Simulation summary

crystal, space group, system, theory, remark, result
Ge7Si, Amm2, "+4.5% shear, axes [001] and [100]", PBE, -, mean nearest-neighbor separation 2.452 Å; min. Si–1NN distance 2.435 Å; maximum distance from Si to its first-shell neighbors 2.487 Å
SnSiO4, P21, "+4.5% uniaxial strain along [010], other dimensions held", PBE, -, mean nearest-neighbor separation 1.744 Å; min. O–1NN distance 1.630 Å; maximum distance from O to its first-shell neighbors 1.986 Å
Se2TeV2, -, two-dimensional structure, PBEsol, -, mean nearest-neighbor separation 2.517 Å; thickness t measured between outermost atomic centres 6.551 Å; lattice parameter a 3.428 Å; average distance from the V site to its 6 nearest neighbors 2.571 Å
In2Ga3P5, R3m, "-2.25% biaxial strain in the (0001) plane, other dimensions held", PBEsol, -, mean nearest-neighbor separation 2.361 Å; min. In–1NN distance 2.455 Å; maximum distance from In to its first-shell neighbors 2.514 Å
CN4Si2, Aea2, "under biaxial strain of +2.4% in the (001) plane, other dimensions fixed", PBEsol, -, mean nearest-neighbor separation 1.518 Å; min. Si–1NN distance 1.732 Å; maximum distance from Si to its first-shell neighbors 1.770 Å
BrIn2P, P-6m2, at the lattice parameters of In2PCl, rev-vdW-DF2, -, mean nearest-neighbor separation 2.726 Å; average distance from the Br site to its 3 nearest neighbors 2.963 Å
O6RuSr2Ti, P4/mbm, "under biaxial strain of +2% in the (001) plane, other dimensions fixed", PBE, -, mean nearest-neighbor separation 2.126 Å; min. Ru–1NN distance 2.021 Å; maximum distance from Ru to its first-shell neighbors 2.030 Å
HfZrTi2O8, I-4, on the lattice of HfZrGe2O8, PBE, -, mean nearest-neighbor separation 1.890 Å; average distance from the Ti site to its 4 nearest neighbors 1.844 Å
Mo2SeTe7W2, P3m1, "under biaxial strain of +2% in the (0001) plane, other dimensions fixed", rev-vdW-DF2, -, mean nearest-neighbor separation 2.724 Å; min. W–1NN distance 2.601 Å; maximum distance from W to its first-shell neighbors 2.759 Å
Mn2SeTe, -, two-dimensional structure, PBEsol, not the ground state, mean nearest-neighbor separation 2.399 Å; thickness t measured between outermost atomic centres 3.584 Å; lattice parameter a 3.790 Å; average distance from the Mn site to its 7 nearest neighbors 2.522 Å
CoFe3Ni4Pd4, Pmm2, "under biaxial strain of +1.6% in the (001) plane, other dimensions fixed", PBEsol, -, mean nearest-neighbor separation 2.573 Å; min. Co–1NN distance 2.565 Å; maximum distance from Co to its first-shell neighbors 2.606 Å
PtPdSe2S2, P-1, "-3% uniaxial strain along [001], other dimensions held", rev-vdW-DF2, -, mean nearest-neighbor separation 2.306 Å; min. S–1NN distance 2.126 Å; maximum distance from S to its first-shell neighbors 2.366 Å